Within hybrid DFT (HSE06), Ac₄TeSeS₄ [Pmma] is found to have a computed electronic band gap of 3.11 eV.

Within DD-r²SCANH, CaAl₂SiO₈H₄ [I4₁/a] is found to have a computed electronic band gap of 8.93 eV.